First-principles data

formula, system, method, remark, result
rock-salt MgO with 4 Zn for Mg in 16 formula units, "one quasi-random cell, stress-free, space group Fmm2", DFT-PBEsol, not checked against measurements, "lowest optical phonon frequency ω(Γ) for the 32-atom cell with no LO-TO correction 146 cm⁻¹; highest optic-mode wavenumber at the Brillouin-zone centre (cell of 32 atoms, LO–TO splitting omitted) 563 cm⁻¹"
rock-salt CaO with 8 Zn for Ca in 16 formula units, "one quasi-random cell, stress-free, space group P1", DFT-PBEsol, not checked against measurements, "lowest optical phonon frequency ω(Γ) for the 32-atom cell with no LO-TO correction 63 cm⁻¹; highest optic-mode wavenumber at the Brillouin-zone centre (cell of 32 atoms, LO–TO splitting omitted) 568 cm⁻¹"
"(In, W) co-doped rutile TiO2 with 2 In and 1 W on Ti sites in 16 formula units", "most favorable arrangement found, P1 symmetry, no external stress", DFT-PBEsol, not checked against measurements; the rutile cell can't hold a distortion that may lower it, "lowest optical phonon frequency ω(Γ) for the 48-atom cell with no LO-TO correction 61 cm⁻¹; highest optic-mode wavenumber at the Brillouin-zone centre (cell of 48 atoms, LO–TO splitting omitted) 853 cm⁻¹"
"anatase TiO2:In,F (1 In replacing Ti, 1 F replacing O, 16-formula-unit cell)", "most stable configuration found, fully relaxed cell, orthorhombic Pmm2", DFT-PBEsol, not checked against measurements, "lowest optical phonon frequency ω(Γ) for the 48-atom cell with no LO-TO correction 33 cm⁻¹; highest optic-mode wavenumber at the Brillouin-zone centre (cell of 48 atoms, LO–TO splitting omitted) 827 cm⁻¹"
"(Sr, Hf) co-substituted perovskite CaTiO3 (1 Sr on Ca sites and 1 Hf on Ti sites per 8 formula units)", "single SQS, zero stress, space group P1", DFT-PBEsol, not checked against measurements, "lowest optical phonon frequency ω(Γ) for the 40-atom cell with no LO-TO correction 69 cm⁻¹; highest optic-mode wavenumber at the Brillouin-zone centre (cell of 40 atoms, LO–TO splitting omitted) 812 cm⁻¹"
"(Ga, W) co-doped rutile TiO2 with 2 Ga and 1 W on Ti sites in 16 formula units", "lowest-energy supercell configuration found, free of stress, orthorhombic Fmm2", DFT-PBEsol, not checked against measurements, "lowest optical phonon frequency ω(Γ) for the 48-atom cell with no LO-TO correction 30 cm⁻¹; highest optic-mode wavenumber at the Brillouin-zone centre (cell of 48 atoms, LO–TO splitting omitted) 848 cm⁻¹"
perovskite SrHfO3 with 1 W substituting for Hf and 1 Sr vacancy per 8 formula units, "most favorable arrangement found, P1 symmetry, no external stress", DFT-PBEsol, not checked against measurements, "lowest optical phonon frequency ω(Γ) for the 39-atom cell with no LO-TO correction 62 cm⁻¹; highest optic-mode wavenumber at the Brillouin-zone centre (cell of 39 atoms, LO–TO splitting omitted) 849 cm⁻¹"
perovskite KNbO3, "(110) film at +2% biaxial strain, space group P1", DFT-PBEsol, not checked against measurements; functionals give different space groups; one mode may be slightly unstable, "lowest optical phonon frequency ω(Γ) for the 20-atom cell with no LO-TO correction 112 cm⁻¹; highest optic-mode wavenumber at the Brillouin-zone centre (cell of 20 atoms, LO–TO splitting omitted) 868 cm⁻¹"
LaLuO3 crystallized in a perovskite lattice, "(111)-oriented film under 0% biaxial strain, Pnma phase", DFT-PBEsol, not checked against measurements, "lowest optical phonon frequency ω(Γ) for the 20-atom cell with no LO-TO correction 76 cm⁻¹; highest optic-mode wavenumber at the Brillouin-zone centre (cell of 20 atoms, LO–TO splitting omitted) 648 cm⁻¹"
periodic (111) heterostructure of alternating BaTiO3 and BaSnO3 perovskite layers, "1 and 1 cation planes in turn, stress-free, space group Fm-3m", DFT-PBEsol, not checked against measurements, "lowest optical phonon frequency ω(Γ) for the 40-atom cell with no LO-TO correction 96 cm⁻¹; highest optic-mode wavenumber at the Brillouin-zone centre (cell of 40 atoms, LO–TO splitting omitted) 749 cm⁻¹"
a (100) superlattice of anatase TiO2 and SnO2, "2 and 2 cation planes in turn, stress-free, space group Pmna", DFT-PBEsol, not checked against measurements, "lowest optical phonon frequency ω(Γ) for the 48-atom cell with no LO-TO correction 42 cm⁻¹; highest optic-mode wavenumber at the Brillouin-zone centre (cell of 48 atoms, LO–TO splitting omitted) 794 cm⁻¹"